Simulation summary

Q: What does r²SCAN give for an O atom (bonded to 1 In, 1 Ga and 1 Zn at 1.78 to 2.09 Å) in non-crystalline In–Ga–Zn oxide with [In]:[Ga]:[Zn] = 1:4:1 (non-defective cell, melt-quench realization 5) (remark: such values missed their lab check; a learned potential made the glass)?
A: The ¹⁷O quadrupolar coupling constant C_Q is -4.52 MHz and the EFG asymmetry parameter η is 0.48.

Task: estimate the PBEsol ΔSCF on r²SCAN geometries result for Ta on Hf's site next to a vacancy of O in HfZrO4 in Pc (polar orthorhombic phase, Hf and Zr in alternate (001) planes, charge -3, on the O site with 2 Zr at 2.04 to 2.16 Å and 1 Hf at 2.13 Å, atom: Zr with 6 O at 2.20 to 2.48 Å and 1 Ta at 2.79 Å, 1.8 Å from the defect) (remark: such values missed their lab check, which had only other elements; less sure, as charge may have moved towards the hole).
Answer: ΔBE(Zr 3d) vs. defect-free bulk -2.54 eV

Task: estimate the HSE06 ΔSCF on r²SCAN+rVV10 geometries result for a surface C atom (bonded to 3 H, and to F of the adsorbate; 3.1 Å above the adsorbate-free surface's top heavy atom) beside reacted XeF2 (split into Xe (with no bond to the surface), CH3F (with CH3 from the slab, with no bond to the surface) and F (on Si)) on CH$_3$/Si(111) (1 ML, atop) (surface coverage 0.87 nm⁻²) (remark: its lab check passed, but had no case like this; other products may be lower; less sure, as electrons probably drifted into a level that the hole pulls down).
Answer: C 1s core ionization energy (relative to the vacuum level of the surface with no adsorbate, calibrated using one experimental peak) 292.08 eV

Task: estimate the r²SCAN+rVV10 result for polar orthorhombic HfO$_2$ (space group Pca2_1) with 3.12% of the cations replaced by Y and 1.56% of the anions replaced by F (zero stress, single Hf$_{31}$YO$_{63}$F SQS, single domain, axis 1 ∥ long axis, axis 3 ∥ P (fluorite reference)) (remark: not checked against measurements).
Answer: piezoelectric charge constant d33 -2.1 pm/V, piezoelectric charge constant d31 -2.5 pm/V, piezoelectric charge constant d32 -1.8 pm/V, piezoelectric charge constant d15 -2.4 pm/V, piezoelectric charge constant d24 6.5 pm/V and piezoelectric strain coefficient d33,f of a laterally clamped film, along c -3.44 pm/V

Task: estimate the r²SCAN with a full core hole result for an O atom (neighbours Ga at 1.86 Å (which has 4 O), Ga at 1.89 Å (4 O), Ga at 1.98 Å (3 O); 3.29 Å from the defect) at an O vacancy (charge 0; the missing O was bonded to 2 In, 1 Ga and 1 Zn; nearest metals In at 1.7 Å, Ga at 1.8 Å, In at 2.7 Å, Zn at 2.7 Å and Ga at 3.6 Å) in non-crystalline In–Ga–Zn oxide with [In]:[Ga]:[Zn] = 3:1:2 (remark: such values missed their lab check; a learned potential made the glass).
Answer: shift in the O K-edge absorption threshold with respect to the same atom without the defect -0.66 eV and O K-edge XAS spectral centroid relative to that of the same atom in the absence of the defect -0.18 eV

Q: What does DD-PBE0 on HSE06 geometries give for the Ru$_{Zr}$ defect in monoclinic ZrO$_2$ (charge +1, spin 3/2, about C1 symmetry, nucleus: Zr with 7 O at 2.05 to 2.33 Å, 3.37 Å from the atom with the most spin) (remark: not checked against measurements)?
A: The C$_Q$(⁹¹Zr) is -29.8 MHz.

Q: What does r²SCAN on r²SCAN+rVV10 geometries give for a surface Ta atom (bonded to 5 N, and to Cl of the adsorbate; 0.7 Å below the adsorbate-free surface's top heavy atom; one of 2 alike) beside intact adsorbed TaCl5 on clean c-TaN(100) with a distorted structure (surface coverage 0.65 nm⁻²) (remark: the thin slab distorts; the surface is metastable, as it has a lower form)?
A: The Ta Bader charge (ground state) is 1.96 e and the QTAIM charge of Ta in the presence of the core hole, including the hole's charge is 1.47 e.

Q: What does r²SCAN on HSE06 geometries give for the Se$_{N}$ defect in β-Si$_3$N$_4$ (charge -2, spin 1/2, on the N site with 3 Si at a mean 1.74 Å, about C1 symmetry, nucleus: Si with 3 N at 1.79 to 1.86 Å, 1 Se at 2.36 Å and 1 Si at 2.45 Å, 2.99 Å from the atom with the most spin) (remark: this charge is never the stable one)?
A: The Voronoi spin population of the atom is 0.101 electrons.

Task: estimate the r²SCAN+rVV10 result for acetylacetone (enol) adsorbed on hydroxylated α-Al2O3(1-102), with 4.1 terminal OH and 4.1 bridging OH per nm² (molecular adsorption, coverage 0.82 nm⁻²) (remark: at best metastable, as a reacted form is lower in r2SCAN+rVV10).
Answer: adsorbate net charge from Bader analysis -0.06 e and vacuum-level change caused by the adsorbate -0.78 eV

Task: estimate the HSE06 result for the Sc$_{Si}$ defect in sinoite (Si$_2$N$_2$O) (charge 0, spin 1/2, about C1 symmetry, nucleus: N with 3 Si at 1.72 to 1.73 Å, 2.76 Å from the atom with the most spin).
Answer: smallest-magnitude principal value of the ¹⁴N hyperfine tensor -0.88 MHz, principal component of A(¹⁴N) with the second-largest magnitude -1.07 MHz, largest-magnitude principal value of the ¹⁴N hyperfine tensor 5.91 MHz and core-polarization contribution to the ¹⁴N isotropic hyperfine coupling constant -2.19 MHz

Q: What does HSE06 + transition-state theory with a kT/h prefactor give for a Ge-centred dangling bond with Si₂Ge back-bonds near the SiO$_2$/Si$_{0.5}$Ge$_{0.5}$(001) interface with Si$_{0.5}$Ge$_{0.5}$ at its own relaxed lattice constant (1.4 Å into the Si0.5Ge0.5 from interface 1, total charge 0, reaction: Ge• + HF → Ge-F + H) (remark: one path at one site in one model; the released atom ends up bonded, not free; not checked against measurements)?
A: The common logarithm of the forward rate coefficient in s⁻¹, with zero-point correction, at 125 °C is -7.3, the common logarithm of the forward rate coefficient in s⁻¹, with zero-point correction, at 400 °C is 1.2, the log10 k_−1 (k_−1 in s⁻¹, reverse step, ZPE-corrected) at 125 °C is -0.3 and the log10 k_−1 (k_−1 in s⁻¹, reverse step, ZPE-corrected) at 400 °C is 5.3.

Q: What does DD-PBE0 on HSE06 geometries give for the Ag$_{Mg}$ defect in B1 MgO (charge +2, spin 1/2, about D4h symmetry, nucleus: Mg with 6 O at 2.05 to 2.17 Å, 3.03 Å from the atom with the most spin, mean of 8 alike) (remark: the sign means little, as η is near 1)?
A: The C$_Q$(²⁵Mg) is -2.14 MHz.